Simulation summary

Crystal & Space group & Case & Theory & Result \\
\hline
AlN & P6$_{3}$mc & recoil event initiated on the aluminum sublattice, wurtzite, PKA bonded to 4 N, 192-atom supercell at 0 K, recoil along [-0.52 1 -0.48 0.13], 41° from the nearest bond direction, impact parameter 0.4 Å to the Al atom 3.1 Å ahead & r²SCAN molecular dynamics & maximum PKA displacement at a recoil energy of 35.7 eV 2.64 Å; maximum PKA displacement at a recoil energy of 42.8 eV 2.80 Å; maximum PKA displacement at a recoil energy of 51.4 eV 3.01 Å; maximum PKA displacement at a recoil energy of 56.3 eV 3.14 Å; maximum PKA displacement at a recoil energy of 61.6 eV 4.51 Å \\
AlF$_{3}$ & - & recoil event initiated on the fluorine sublattice, α-AlF$_{3}$, 2-fold coordinated by Al, 176-atom supercell at 0 K, recoil along [0.76 0.24 -1 0.91], 28° from the nearest bond direction, impact parameter 0.7 Å to the F atom 5.0 Å ahead & r²SCAN molecular dynamics & maximum PKA displacement at a recoil energy of 11.9 eV 1.19 Å; maximum PKA displacement at a recoil energy of 14.3 eV 1.32 Å; maximum PKA displacement at a recoil energy of 17.2 eV 1.48 Å; maximum PKA displacement at a recoil energy of 20.6 eV 1.69 Å; maximum PKA displacement at a recoil energy of 24.8 eV 1.97 Å; maximum PKA displacement at a recoil energy of 29.7 eV 2.30 Å \\
InGaZnO4 & - & recoiling O atom, layered, Ga/Zn-ordered structure, axes b < a < c, bonded to 2 Ga and 2 Zn, 182-atom cell at 0 K, kicked along [1 -0.3 -0.75], 42° from pointing at a bonded neighbour, on a line that passes 0.3 Å from the O atom 2.6 Å ahead & r²SCAN molecular dynamics & maximum PKA displacement at a recoil energy of 11.9 eV 1.37 Å; maximum PKA displacement at a recoil energy of 14.3 eV 1.98 Å; maximum PKA displacement at a recoil energy of 17.2 eV 3.39 Å; maximum PKA displacement at a recoil energy of 20.6 eV 2.62 Å \\
InGaAs$_{2}$ & - & recoil event initiated on the arsenic sublattice, zinc blende with CuAu ordering, recoil atom bonded to 2 Ga and 2 In, 144-atom cell, T = 0 K, recoil along [1 -0.47 -0.69], 56° away from the closest nearest-neighbour bond direction, passing 1.2 Å from the In atom 4.8 Å ahead & r²SCAN molecular dynamics & maximum PKA displacement at a recoil energy of 6.91 eV 2.56 Å; maximum PKA displacement at a recoil energy of 8.29 eV 2.88 Å; maximum PKA displacement at a recoil energy of 9.95 eV 3.40 Å; maximum PKA displacement at a recoil energy of 11.9 eV 4.54 Å; maximum PKA displacement at a recoil energy of 13.1 eV 5.89 Å; maximum PKA displacement at a recoil energy of 14.3 eV 6.66 Å \\
MoS$_{2}$ & - & recoil event initiated on the molybdenum sublattice, 2H polytype, coordinated by 6 S, 150-atom supercell, T = 0 K, r2SCAN+rVV10 lattice parameters, recoil direction about 3° from [$\bar{1}$010] and 38° from the direction to a bonded neighbor, impact parameter 1.5 Å with the S atom 1.9 Å ahead & r²SCAN molecular dynamics & maximum PKA displacement at a recoil energy of 6.91 eV 0.77 Å; maximum PKA displacement at a recoil energy of 11.9 eV 1.09 Å; maximum PKA displacement at a recoil energy of 17.2 eV 1.34 Å; maximum PKA displacement at a recoil energy of 20.6 eV 1.48 Å; maximum PKA displacement at a recoil energy of 24.8 eV 1.66 Å; maximum PKA displacement at a recoil energy of 29.7 eV 2.55 Å \\
Si$_{2}$N$_{2}$O & - & recoil event initiated on the silicon sublattice, sinoite structure, c < b < a, PKA bonded to 3 N and 1 O, 200-atom cell, 0 K, recoil along [-1 -0.34 0.94], 36° from the nearest bond direction, impact parameter 0.9 Å to the N atom 3.8 Å ahead & r²SCAN molecular dynamics & maximum PKA displacement at a recoil energy of 35.7 eV 6.66 Å \\